B2GP-PLYP-D3(BJ)//ωB97X-D3(BJ) gives the gas-phase dissociative electron attachment e⁻ + BMe2(dmae) → BMe(dmae) + CH3⁻ (dmae: 2-dimethylaminoethoxo) (remark: not checked against measurements) a thermodynamic threshold energy at 0 K of 4.07 eV.
DFT (r2SCAN) gives arsenic-doped R3m InGaZnO4 with a dopant concentration of 1.4×10²¹ cm⁻³ (11.1% of the zinc sites) (Ga/Zn layered crystal (distinct Ga and Zn layers), neutral dopant superlattice, pristine r2SCAN lattice constants, dopant site symmetry 1, without spin-orbit coupling) (remark: the same calculation in HSE06 missed its lab check; another form is close in energy, and other methods may prefer it) a calculated shift in bandgap energy from the undoped to the doped crystal (host-like band edges) of 0.267 eV.
hybrid DFT (HSE06) gives a single Si vacancy in the near-interface region of Si2N2O on (001)-oriented Si (site coordinated to 4 Si in the Si layer, 5.0 Å from interface 2, Fermi level at the top of the Si valence band, with respect to elemental Si) (remark: one site in one model; its rebonding leaves an atom further out short of a bond; not converged with the cell's size; not checked against measurements) an E^f (q = +2) of 3.37 eV.
collision-limit rate theory on CCSD(T)//ωB97X-D3(BJ) predicts that the gas-phase reaction Al(OH)Cl2 + H2O → Al(OH)2Cl + HCl (remark: the same calculation in ωB97M-V missed its lab check on rates; no saddle was found, and the real rate may be far lower) has a log10 k_∞ at 100 °C (upper limit, k_∞ in cm³ molecule⁻¹ s⁻¹) of -12.0, a log10 k_∞ at 200 °C (upper limit, k_∞ in cm³ molecule⁻¹ s⁻¹) of -11.4, a log10 k_∞ at 300 °C (upper limit, k_∞ in cm³ molecule⁻¹ s⁻¹) of -11.1 and a log10 k_∞ at 400 °C (upper limit, k_∞ in cm³ molecule⁻¹ s⁻¹) of -10.8.
r2SCAN ΔSCF on r2SCAN+rVV10 geometries gives a Zr atom (bonded to 3 N, H and 5 C, and to O of the surface) of intact adsorbed ZrCp(NMe2)3 on bare monoclinic ZrO2(-111) (coverage 0.75 per nm²) (remark: not checked against measurements; less sure for a transition metal in a compound) a ΔE_B Zr 3d5/2 relative to ZrCp(NMe2)3 in the gas phase, Zr with 3 N and 5 C neighbours of 1.38 eV, an initial-state part of the Zr 3d5/2 shift (relative to Zr bonded to 3 N and 5 C in gaseous ZrCp(NMe2)3) of 2.53 eV and a final-state (screening) part of the Zr 3d5/2 shift (relative to Zr bonded to 3 N and 5 C in gaseous ZrCp(NMe2)3) of -1.15 eV.
rev-vdW-DF2 on r2SCAN+rVV10 geometries gives the reaction Si-Si + NH3 → Si-NH2 + H-Si of one molecule with one Si-Si bond in SiN:H (Si-rich, amorphous, H content 13 at.%, model Si52N56H16) (one 2.37 Å Si–Si bond chosen for a low-energy product, attacked Si bonded to 3 N and 1 Si, leaving Si bonded to 3 N and 1 Si at 98°, 98° and 117° to the bond) (remark: barely checked against measurements; the glass is a bond-switching model; other bonds change too; probably about 0.2 eV too low, to judge by coupled cluster on molecules; includes the molecule's move from another atom, where it may react more easily) an E_TS − E(lowest state of the molecule beside the bond) of 1.68 eV.
PBEsol on HSE06 geometries predicts that a complex of a Ca atom occupying an Al lattice site and a Ge atom occupying an Al lattice site (Ca_Al–Ge_Al) in wurtzite AlN (charge -1, spin 1/2, about C1 symmetry, nucleus: Al with 4 N at 1.81 to 1.92 Å, 3.28 Å from the atom with the most spin) (remark: this charge is never the stable one) has a ²⁷Al quadrupolar coupling constant of -4.75 MHz and an atomic spin population (Voronoi partitioning) of 0.012 electrons.
rev-vdW-DF2 gives the elementary step SiHCl3* → SiHCl2* + Cl* over Co/Si-terminated CoSi(100) with 20.5 Co adatoms per nm² (lateral cell area: 1.17 nm²) (remark: this method missed its lab check on clean surfaces' barriers; an adsorbed state may be short-lived; further bonds break past the saddle) an E_a,rev (from separately adsorbed products) of 2.62 eV.
rev-vdW-DF2//r2SCAN+rVV10 gives the removal of one surface atom as Ta(g) on initially bare cubic TaN(100) after substitution of 7.8 N per nm², each by 3 F (A = 0.77 nm² per surface cell) (remark: not checked against measurements; a rebuilt layer, which a real surface needn't reach; an upper bound; r2SCAN+rVV10's magnetism here may be an artefact; the slab may be too thin; the starting surface has a lower form) an E_removal (easiest site found, any ligands from the surface) of 10.58 eV.
DFT-PBEsol predicts that the band of the symmetric Hf-O stretch of OH bonded to two Hf (one mode per cell) at the reacting site after the step O-H* + MoOCl4 → O-MoOCl3* + HCl on hydroxyl-terminated monoclinic HfO2(-111) with 2.3 terminal and 2.3 bridged OH per nm² (A_cell = 1.3 nm²) (remark: such values missed their lab check in r2SCAN+rVV10; other bonds also changed, which the equation doesn't show; the product may have lower forms; less sure, as it couples to atoms that were held) has a harm. freq. of 503 1/cm.
PBE0-D3(BJ) on r2SCAN+rVV10 geometries gives the reaction Si-O + H2S → Si-SH + H-O of one molecule with one Si-O bond in amorphous-phase HfSiO4 (at one 1.63 Å bond of the attacked SiO4 unit, selected for low transition-state energy, the leaving O bridging 1 Si and 1 Hf at an angle of 121°) (remark: barely checked against measurements; a learned potential made the glass; other bonds change too; probably about 0.2 eV too low, to judge by coupled cluster on molecules; the search is unsure in glasses with a metal; the highest of 2 saddles; includes the molecule's move from another atom, where it may react more easily) an E_TS − E(lowest state of the molecule beside the bond) of 1.69 eV.
DFT (r2SCAN) gives P-doped In2O3 (Ia-3, 9.5×10²⁰ cm⁻³, 3.12% of In sites substituted) (uncharged dopants in a regular array, each next to 6 oxygen atoms, r2SCAN lattice as before doping, point symmetry 2 at the dopant, SOC ignored) (remark: not checked against measurements) a calculated band gap E_g of the undoped host of 1.647 eV.
PBEsol on HSE06 geometries predicts that Al on Zr's site next to Ti on Hf's site in HfZrO4 [Pc] (polar orthorhombic phase, Hf and Zr in alternate (001) planes, charge 0, spin 1/2, about C1 symmetry, nucleus: Ti with 7 O at 1.89 to 2.60 Å, part of the defect, 3.21 Å from the atom with the most spin) (remark: a lower, rearranged state exists) has an atomic spin population (Voronoi partitioning) of -0.003 electrons.
LAK ΔSCF on r2SCAN geometries gives an In atom (with a share of the trapped electrons; neighbours O at 2.15, 2.22, 2.25 and 2.49 Å; nearest metal Zn at 2.61 Å; 2.44 Å from the defect) at an O vacancy holding one H (charge -1; as H on metal; the missing O was bonded to 2 In and 2 Zn; nearest metals Zn at 1.8 Å, In at 2.3 Å, In at 2.4 Å, Zn at 2.7 Å and Zn at 3.6 Å) in a-In-Zn-O (cation ratio In:Zn = 1:5) (remark: not checked against measurements; a learned potential made the glass; it may ionize in a larger cell; metals trap two of the electrons, and in HSE06 such forms are almost never as stable as charge +1; without the cell's charged background, about 0.2 eV higher per unit of positive charge) an In 3d core-level shift (CLS) from the mean In binding energy in the pristine film of -0.55 eV.
rev-vdW-DF2 predicts that SiHCl2 adsorbed on Si-terminated PtSi(011) (axes b < a < c) precovered with 3.8 CH2CHCH2 per nm² (1.58 nm² cell) (remark: this method missed its lab check on clean surfaces) has a formation energy relative to HCl(g), SiH4(g) and H2(g) of -2.32 eV and an adsorption energy relative to that on the clean surface (positive = destabilized) of 0.31 eV.
HSE06 ΔSCF on r2SCAN+rVV10 geometries gives a surface N atom (bonded to H and Si, and to Si of the adsorbate; donating an H bond to N; level with the adsorbate-free surface's top heavy atom) beside the adsorbed product of the step N-SiCl3* + N2H4 → N-SiCl2(NHNH2)* + HCl (earlier: SiCl4 binds at N-H and loses Cl as HCl) on β-Si3N4(0001) (6.0 NH2/nm², 6.0 NH/nm²) (surface concentration Γ = 0.67 nm⁻²) (remark: its lab check passed, but had no case like this; the product may have lower forms) a N 1s binding energy (referenced to the vacuum level of the adsorbate-free surface, calibrated to one measured line) of 401.63 eV and a nitrogen 1s core-electron binding energy shift (ΔCEBE) from the same level in the substrate of 1.19 eV.
harmonic transition-state theory on RPBE//rev-vdW-DF2 gives the reaction CH3OH* → CH3O* + H* on Ir(211) precovered with 9.1 CO per nm² (1.09 nm² cell) (remark: any barrier to entering the layer is left out) a log₁₀ of the reaction probability per gas-surface collision at 300 °C, without blocking by the layer of -15.6.
r2SCAN+rVV10 with HSE06 band edges gives a Rh atom occupying an In lattice site (Rh_In) in ordered In0.75Al0.25As [P-43m, #215] (chemically ordered alloy) (remark: a charge may not be stable) a most positive thermodynamically stable charge state of 2 e and a lowest stable defect charge state of -1 e.
hybrid DFT (HSE06) predicts that a W atom occupying a Zn lattice site (W_Zn) in ordered Mg0.25Zn0.75Se [P-43m, #215] (chemically ordered alloy) has a zero-phonon line energy E_ZPL for capture of an electron by the defect with charge +2 of 1.39 eV, a Franck–Condon shift for electron capture at charge +2 of 0.40 eV, an average phonon energy ⟨ħω⟩ for electron trapping at a defect of charge +2 of 24 meV, a Huang–Rhys factor (lower bound) for electron capture in the +2 charge state of 16.4, a classical electron capture barrier ΔE_b (initial charge +2) of 0.62 eV and a luminescence peak if a centre of charge +2 captures an electron radiatively of 0.99 eV.
DFT (r2SCAN) predicts that one added atom of silver in HfN [Fm-3m, #225] (occupying a N site after displacing its N atom) has a QTAIM atomic charge q(Ag) of -1.11 e, an Ag site moment, m(Ag) of 0 μ_B, a V_rel of 27.6 Å³, a d_min(Ag-N) of 2.03 Å and a d_min(Ag-Hf) of 2.44 Å.
LC-ωPBE-D3(BJ)/SMD//B3LYP-D4 with no outer waters predicts that the ligand-exchange equilibrium [Ce(H2O)8]³⁺ + H2P2O7²⁻ ⇄ [Ce(H2P2O7)(H2O)7]⁺ + H2O in aqueous medium (ligand, in any protonation state: pyrophosphate) (remark: the same calculation in ωB97M-V/SMD missed its lab check; the method's mean absolute error on like measurements is 10.4 log units) has a log10 of the association constant at 25 °C of 13.7.
r2SCAN+rVV10 gives the band of the antisymmetric Zn-O stretch of O bonded to Al and two Zn (one mode per cell) at the reacting site after the step O-AlCl2* + H2O → O-AlCl(OH)* + HCl (earlier: AlCl3 monomer binds at O-H and loses Cl as HCl) on amorphous InGaZnO4 with 6.9 OH per nm² (1.2 nm² cell) (remark: one small patch, and a learned potential made the glass; noisy force constants; the product may have lower forms) a Cartesian spring constant between the bonded atoms along the internuclear axis of 7.5 eV/Å².
hybrid DFT (HSE06) predicts that near-interface O vacancy in HfO2/Ge(001) (bottom Ge(001)/a-HfO2 interface #2, 4.4 Å into the a-HfO2, site bonded to 3 Hf) (remark: one site in one model) has a total spin magnetic moment (q = +2) of 0.00 μ_B and a R_min(Hf-Hf) across the vacancy (charge +2) of 3.60 Å.
DD-r2SCAN gives Ta on In's site in zinc-blende InP [F-43m] (net spin 0 μB at charge +2 and 1 μB at charge +1) (remark: such values missed their lab check) a vertical transition energy for radiative electron capture, initial charge state +2 of 0.76 eV, an E_opt (vertical), electron photoionization to the conduction band from charge +1 of 1.05 eV, a vertical photoluminescence energy for hole capture at charge +1 of 0.43 eV and an E_opt (vertical), hole photoionization to the valence band from charge +2 of 0.72 eV.